| crystal | space group | system | theory | theoretical E_g [eV] | measured |
|---|---|---|---|---|---|
| CsB3O5 | No. 19 | on the r2SCAN structure | HISS | 8.11 | optical gap 7.42 eV (absorption edge) |
| LaSbS2Br2 | No. 14 | - | r2SCAN0 | 4.05 | - |